Computed values

Within r²SCAN+rVV10, perovskite-phase KTaO3 with Na occupying 2 of the K sites in 8 formula units (one quasi-random cell, stress-free, space group P4/mmm) (remark: not checked against measurements; its symmetry isn't settled) is found to have an average length of the bonds to sodium of 2.786 Å, a shortest Na–ligand distance of 2.779 Å, an ECoN(Na) of 12.0, a maximum atomic displacement of Na relative to its ideal position of 0.00 Å, an average length of the bonds to potassium of 2.815 Å and a shortest K–ligand distance of 2.801 Å.